First-principles data

HSE predicts that a slab cut parallel to the (001) plane of scandium nitride (ScN) (with a thickness of about 11 Å) has a calculated band-gap energy of 1.02 eV.
HSE06+D3(BJ) gives Sr2Bi2O4BrCl in Amm2 a calculated band-gap energy of 4.34 eV.
LAK predicts that orthorhombic IrSbS (100) in Pmn2$_{1}$ (thickness t = 7.7 Å) (remark: doubtful: the gap is so narrow that the bands may be crossed or inverted) has a calculated band-gap energy of 0.12 eV.
DFT-LDA predicts that tetragonal In$_{5}$N$_{2}$P$_{2}$As in I$\bar{4}$m2 has a calculated band-gap energy of 0.00 eV.